GGA-PBEsol run on Mg4IrZn (space group I4/m), Rh substituting for Ir, 1 in 10 finished: substitutional energy = -0.16 eV
GGA-PBEsol run on In₂O₇Si₂ (space group C2/m), bismuth replacing indium (Bi_In), 1 in 6 finished: substitutional energy = 0.92 eV
r2SCAN+rVV10 run on AuCrSe₄ (space group P2/m), niobium replacing chromium (Nb_Cr), 1 in 4 (remark: doubtful: it includes the strain energy of another functional's geometry) finished: substitutional energy = 0.28 eV
r²SCAN run on AuGa₄Y₂Zn₃ (space group C222), germanium replacing gallium (Ge_Ga) (site 1 of 3), 1 in 12 finished: substitutional energy = 0.41 eV